Calculated properties

* Mg4SSe2Te (R3m): r²SCAN energy of formation -1.38 eV per atom
* Fe9Se8 (Fm-3m): SevenNet-l3i5 (machine-learned potential) energy of formation -0.15 eV per atom
* MgVN2 (P63/mmc): GGA-PBEsol energy of formation -1.11 eV per atom
* Ag5Cu3 (I4mm): PET-MAD-S 1.6 (machine-learned potential) energy of formation 0.08 eV per atom
* Sr3Ga3Si2SbO14 (P321): SevenNet-0 (machine-learned potential) energy of formation -2.51 eV per atom
* PtFe5 (C2/m), spins ferromagnetic: r²SCAN energy of formation -0.15 eV per atom
* Zr2TiZn3 (P4/mmm): r²SCAN energy of formation -0.29 eV per atom
* CdSiAs2 (Amm2): r²SCAN energy of formation -0.05 eV per atom [experiment: CdSiAs2 (I-42d): formation enthalpy = -74.5 kJ/mol, or -0.193 eV/atom]
* CBrAs (R3m): MS-B86bl (remark: doubtful: it includes the strain energy of another functional's geometry) energy of formation 1.04 eV per atom
* melilite-type Ca2ZnGe2O7: r²SCAN energy of formation -2.39 eV per atom
* LaNbB4 (P6/mmm): GGA-PBEsol energy of formation -0.66 eV per atom
* Ag3Ga2FeSeS5 (P1): r²SCAN energy of formation -0.53 eV per atom